Computed values

When a surface Hf atom (bonded to 6 O; 0.8 Å below the adsorbate-free surface's top heavy atom) beside intact adsorbed AlMe2(OiPr) on bare monoclinic HfO2(001) (coverage 0.95 per nm²) is calculated with HSE06 ΔSCF on r2SCAN+rVV10 geometries (remark: its lab check passed, but had no case like this; the surface is metastable, as it has a lower form; its calibration, in a metal, may not carry over; at best metastable, as a reacted form is lower; a bond of the surface opens; less sure for a transition metal in a compound), the Hf 4f7/2 core-level binding energy (CLBE, from the surface's pre-adsorption vacuum level, aligned to one measured peak) is 22.09 eV.